{"formula": "SiGe (space group F-43m) doped with 8.7×10²⁰ cm⁻³ Bi occupying 3.7% of the Ge sublattice", "case": "ordered alloy at its undoped r2SCAN lattice constants, regularly spaced neutral dopants with local -43m symmetry", "xc": "r2SCAN meta-GGA", "remark": "not checked against measurements", "mean Bi nearest-neighbour bond length [Å]": 2.623, "Bi off-center displacement [Å]": 0.00, "average bond length of the replaced host atom before doping [Å]": 2.402}
{"formula": "asymmetric Σ51 (1 -4 0)/(-10 -2 7) grain boundary (48.9°) in bcc Mo with an interstitial O atom", "case": "MLIP stability rank 63/121 (rank 1 most stable), solute coverage 0.81 atoms/nm²", "xc": "PBEsol + Landauer transport", "remark": "the same calculation in r2SCAN missed its lab check on pure metals' clean boundaries", "solute-induced increase in specific grain boundary resistance [fΩ m²]": 0.024, "resistance-area product [fΩ m²]": 1.01, "mean electron reflection probability for incidence from the (1 -4 0) grain [%]": 56.8, "mean electron reflection probability for incidence from the (-10 -2 7) grain [%]": 54.6, "Landauer–Büttiker conductance per unit area [×10¹⁵ S/m²]": 0.5544}
{"formula": "OH⁻-mediated Si–Ge bond scission in the SiGe model cluster SiH2(OH)-Ge(SiH3)3 in water", "case": "with 3 extra water molecules treated explicitly, 1 mol L⁻¹ etchant, direct pathway involving no adduct", "xc": "ωB97M-V/SMD//B3LYP-D4", "remark": "this method missed its lab check; ωB97M-V's barriers for Ge and SiGe are far above those from measured etch rates", "gas-phase electronic energy term in the Gibbs free energy barrier ΔG‡ at 25 °C [kJ/mol]": 45.9, "solvation part of ΔG_act (continuum model, T = 25 °C) [kJ/mol]": 11.8, "ZPE correction to the activation free energy at 25 °C [kJ/mol]": -3.4, "thermal correction to ΔH‡ at 25 °C (ZPE not included) [kJ/mol]": -4.9, "-TΔS term in the Gibbs free energy barrier at 25 °C [kJ/mol]": 12.0}
{"formula": "an O vacancy in amorphous In-Ga-Zn oxide (In:Ga:Zn = 1:3:2)", "case": "mean over sites, Fermi level at the conduction band minimum, against ½O2", "xc": "DD-PBE0", "remark": "a learned potential made the glass; not checked against measurements", "E_form, charge state +2 [eV]": 5.25, "E_form, charge state 0 [eV]": 3.73}
{"formula": "amorphous In2O3 (a-In2O3)", "case": "In atom (bonded to 5 O; 3.73 Å from the defect) at an O vacancy holding two H (charge 0; as two H on metals; the missing O was bonded to 4 In; nearest metals In at 1.8 Å, In at 2.4 Å, In at 2.5 Å, In at 3.1 Å and In at 3.7 Å)", "xc": "r2SCAN meta-GGA", "remark": "not checked against measurements; a learned potential made the glass; with the core hole its sign may differ", "ΔE_B(In 1s, initial state) with respect to the pristine-film In average [eV]": 0.01, "initial-state contribution to the In 1s binding energy shift, referenced to the same atom with no defect present [eV]": 0.05}
{"formula": "unsupported (100) thin film of β-phase (C2/m) Ga2O3 with a thickness of 6 cation layers", "case": "2×1 slab with HF adsorbed on both sides, 2 per 35 Å² on each, indexed to a 12.2 × 3.0 × 5.8 Å cell", "xc": "r²SCAN+rVV10", "remark": "not checked against measurements", "average nearest-neighbour bond length in cation plane 1 counted inwards from the surface (mean of upper and lower faces) [Å]": 1.901, "average nearest-neighbour bond length in cation plane 2 counted inwards from the surface (mean of upper and lower faces) [Å]": 1.931, "average nearest-neighbour bond length in cation plane 3 counted inwards from the surface (mean of upper and lower faces) [Å]": 1.929}
{"formula": "GeAsSe", "sg": "Pnna", "case": "O_{Se} center, atoms exchanged with reservoirs of the pure elements", "xc": "r²SCAN+rVV10 with HSE06 band edges", "remark": "not checked against measurements", "formation energy with the Fermi level at midgap [eV]": -1.53, "most stable charge state with the Fermi level at midgap [e]": 0.00}
{"formula": "pair of neutral Br and Sr atoms in vacuum", "case": "lowest state found, φ defined by V(r) = (Z_1Z_2e²/4πε_0r)φ(r)", "xc": "scalar-relativistic r²SCAN", "remark": "not checked against measurements", "screening function at an interatomic distance of 0.7 Å": 0.0242, "screening function at an interatomic distance of 0.8 Å": 0.0172, "screening function at an interatomic distance of 0.9 Å": 0.0126, "screening function at an interatomic distance of 1 Å": 0.00943, "screening function at an interatomic distance of 1.1 Å": 0.00703, "screening function at an interatomic distance of 1.2 Å": 0.00526}